Calculated properties

We ran HSE06 on a Si dangling bond (backed by three Si, a centre of the Pb family) with added Br near the interface of interface between Si₄O₅N₂ and Si(001) (0.9 Å into the Si from interface 1) (remark: one site in one model; the site was built around H, so may be tight; a lower structure may be missing; not checked against measurements) and found that its ΔE_pass (molecular Br₂ reference, EF at Si midgap, negative if exothermic) is 0.11 eV and its energy of passivation by HBr with elimination of 1/2 H₂ (EF midway between the Si VBM and CBM, negative if exothermic) is 0.66 eV.
We ran HSE06 on C on O's site next to Sc on Hf's site in monoclinic HfO2 (P21/c) (charge +2, spin 1/2, on the O site with 3 Hf at a mean 2.08 Å, about C1 symmetry, nucleus: Sc with 6 O at 2.04 to 2.24 Å and 1 C at 2.65 Å, part of the defect, 2.65 Å from the atom with the most spin) and found that its net unpaired spin inside the atomic Voronoi polyhedron is 0.002 electrons and its Nd↑ − Nd↓ in the atom's PAW sphere is 0.001 electrons.
We ran HSE06 on r²SCAN geometries on the recoil ejection of H2O from the surface of α-cristobalite SiO2(101) with 4.9 single silanols per nm², then modified (added HCl: 1.2 per nm²) (kick along the outward normal to the group H2O as a whole, which has 1 O-Si bond to the surface and whose O lies 1.40 Å below the highest atom, 1.63 nm² cell at 0 K) (remark: not checked against measurements) and found that its energy required to fully detach neutral H₂O without re-optimisation of either fragment is 6.30 eV.
We ran RPBE on N diffusion along the (21-31) twin boundary in hcp Ru (remark: the same calculation in r2SCAN missed its lab check) and found that its diffusion barrier of interstitial N along [1̄21̄3̄] is 0.55 eV and its migration barrier of the interstitial N (in the plane, perpendicular to [-12-1-3]) is 1.20 eV.
When the splitting of surface-bound SiH₂I₂ into adsorbed SiHI₂ and one hydrogen adatom on the silicon-terminated (112) face of tetragonal MoSi₂ precovered with 5.6 iodine atoms per square nanometer (1.24 nm² cell) is calculated with harmonic transition-state theory on optB88-vdW//rev-vdW-DF2 (remark: the same calculation in rev-vdW-DF2 missed its lab check on clean surfaces' barriers; the barrier may be far too high, as the path may not begin at the reactant's lowest pose; the surface itself rearranges; the layer rearranges into a higher form than its reference, and a lower one may exist; the search may have missed a lower arrangement of the layer), the log10 of the reactive uptake coefficient at 300 °C, excluding site blocking by the layer is -12.0.
We ran LAK ΔSCF on r²SCAN geometries on an O atom (of a hydroxyl; neighbours In at 2.17 Å (which has 6 O), In at 2.18 Å (6 O); H at 0.979 Å; 0.98 Å from the defect) at interstitial H (charge -1; as a hydroxyl; nearest metals Ga at 2.6 Å, Ga at 2.7 Å, In at 2.7 Å, In at 2.8 Å and In at 3.2 Å) in amorphous In-Ga-Zn oxide (In:Ga:Zn = 3:1:1) (remark: a learned potential made the glass; metals trap two of the electrons, and in HSE06 such forms are almost never as stable as charge +1; without the cell's charged background, about 0.2 eV higher per unit of positive charge) and found that its O 1s core-level shift (CLS) from the mean O binding energy in the pristine film is 0.43 eV.
When a B_Ga-F_N pair in hexagonal gallium nitride (charge +1, spin 1/2, about C1 symmetry, nucleus: N with 4 Ga at 1.94 to 1.96 Å, 1.96 Å from the atom with the most spin) is calculated with HSE06 (remark: this charge is never the stable one), the a_iso(¹⁴N) is 23.5 MHz, the ¹⁴N anisotropic hyperfine constant b (A∥ = a + 2b) is 2.17 MHz, the ¹⁴N NQCC is 0.27 MHz, the EFG asymmetry parameter η is 0.06, the net unpaired spin inside the atomic Voronoi polyhedron is 0.050 electrons and the site-projected net spin of s character (PAW sphere) is 0.008 electrons.
We ran RPBE//r²SCAN+rVV10 on the reaction O-H* + B(NMe2)3 → O-B(NMe2)2* + HNMe2 (first ligand exchange) on α-Al₂O₃(0001) hydroxylated to 15.3 bridging OH/nm² (1.37 nm² cell) (remark: r2SCAN+rVV10 missed its lab check on barriers) and found that its barrier height ΔE‡ referenced to the adsorbed reactant state is 2.54 eV, its E(TS) − E(separated reactants) is 3.19 eV, its reverse barrier from the adsorbed products is 1.57 eV and its overall activation energy (maximum energy increase from any state to any later state, including desorption) is 3.19 eV.
We ran PBEsol ΔSCF on r²SCAN+rVV10 geometries on an O atom (in C6H19N3OTa; bonded to H and Ta) of the adsorbed product of the step O-Ta(NMe2)4* + H2O → O-Ta(NMe2)3(OH)* + HNMe2 (earlier: Ta(NMe2)5 binds at O-H and loses NMe2 as HNMe2) on a-InGaZnO₄ with OH coverage of 6.9 nm⁻² (coverage 0.86 per nm²) (remark: not checked against measurements; one small patch, and a learned potential made the glass; the surface is metastable, as it has a lower form; the product may have lower forms) and found that its EB(O 1s) − EB(O 1s of O bonded to 2 H in gas-phase H₂O) is -3.65 eV.
We ran ωB97M-V/SMD//B3LYP-D4 on Si–C bond cleavage by aqueous F⁻ in the low-k organosilicate cluster model Si(CH₃)(OH)₂-CH₃ (3 further explicit waters, etchant at 1 mol/L, an alternative to the lowest path found, dissociative path) (remark: this method missed its lab check; rough, as a constrained structure stands in for a saddle) and found that its ΔG‡(25 °C, largest rise from reactants or any earlier minimum) is 204.0 kJ mol⁻¹.
We ran r²SCAN+rVV10 + harmonic transition-state theory on rescaled rev-vdW-DF2 geometries and vibrations on F diffusion into the Sc-terminated ScSi(010) surface (axes c < a < b, the most weakly bound atom of an adsorbed layer of 10.3 F atoms/nm² (6 per cell), with the others left on the surface, from its most stable site up to 2.15 Å deep to that 2.15 to 4.3 Å deep) (remark: not checked against measurements; metastable, as a structure with another adatom moved lies lower; a whole plane shifted sideways, so it may depend on the slab's size; a lower minimum on the outer side makes the barrier from there higher; the saddle leads to a state with a displaced host atom; the saddle leads to a state with another adatom moved) and found that its log10 of the rate coefficient in 1/s at 200 °C is -1.0, its log10 of the rate coefficient in 1/s at 300 °C is 1.4 and its log10 of the rate coefficient in 1/s at 400 °C is 3.0.
We ran ωB97M-V/SMD//B3LYP-D4 on peracetic-acid-mediated oxidation of the Si-Si bond of SiF₃-Si(GeH₃)₃ (cluster model for SiGe) in water (3 further explicit waters, etchant at 1 mol/L, multistep oxidation) (remark: this method missed its lab check; the change with temperature is unreliable) and found that its ΔG‡(80 °C, largest rise from reactants or any earlier minimum) is 59.2 kJ mol⁻¹ and its log10 of the per-bond transition state theory rate in s⁻¹ at 80 °C in 1 M etchant is 4.1.
We ran PBEsol on HSE06 geometries on a Zr_Y-V_O pair in cubic yttrium oxide (Ia3̄) (charge 0, spin 1/2, on the Y site with 6 O at a mean 2.28 Å, about C1 symmetry, nucleus: O with 1 Zr at 2.09 Å and 3 Y at 2.28 to 2.34 Å, 2.09 Å from the atom with the most spin) and found that its ¹⁷O hyperfine coupling (Axx + Ayy + Azz)/3 is -1.08 MHz, its uniaxial hyperfine constant b of the oxygen-17 nucleus (A∥ = a + 2b) is -3.42 MHz, its ¹⁷O NQCC is -0.82 MHz and its net unpaired spin inside the atomic Voronoi polyhedron is 0.044 electrons.
When a free-standing (211) slab of antipolar orthorhombic (Pbca) Hf₀.₅Zr₀.₅O₂ with 5 cation layers (indexed on a 10.0 × 5.2 × 5.1 Å cell, Hf and Zr in alternate planes, with 8 H2O taken up on each face per 90 Å² cell) is calculated with r²SCAN+rVV10 (remark: not checked against measurements; some molecules are loosely bound and turn easily; sensitive to the arrangement of H), the (d_1,2 − d_bulk)/d_bulk for cation planes numbered from the face with higher E_vac is 0.0 % and the (d_4,5 − d_bulk)/d_bulk for cation planes numbered from the face with higher E_vac is -0.3 %.
We ran r2SCAN on P substituting for Pt at the (111) coherent twin boundary in platinum (Pt) (Fm3̄m) and found that its phosphorus Bader net charge at the nearest site to the fault plane is 0.54 e, its nearest-neighbour distance of P at the site closest to the fault plane is 2.33 angstrom, its phosphorus Bader net charge away from the fault (bulk-like site) is 0.43 e, its nearest-neighbor distance of P far from the fault is 2.284 angstrom and its relaxation volume at a bulk-like site far from the fault plane is 1.5 Å^3.
When the encounter complex of NiCl₂ and HI en route to the oxidative-addition product NiHCl₂I in the gas phase (triplet) is calculated with ωB97M-V//ωB97X-D3(BJ) (remark: not checked against measurements), the ΔH(298 K) relative to separated reactants is -41.5 kJ mol⁻¹.